gaseous InMe(acac)⁺, cation of: (acetylacetonato)(methyl)indium / ωB97M-V//ωB97X-D3(BJ) / multiplicity of the most stable spin state: 1